Simulation summary

Crystal, Symmetry, Functional, Mean atomic volume of the structure optimised with a machine-learned potential and not with DFT [A^3/atom], ΔEf with both energy and relaxation from an ML potential instead of DFT [eV per atom], "ML-potential decomposition energy (negative if stable, structure relaxed by the potential and not by DFT) [meV per atom]"
Au2NbSbTe4, "I4/mcm, No. 140", "a learned potential, on a structure that the potential relaxed and DFT didn't", 24.83, -0.080, 186
CaPtAl4Si2, "P-3m1, No. 164", "a learned potential, on a structure that the potential relaxed and DFT didn't", 19.51, -0.534, 16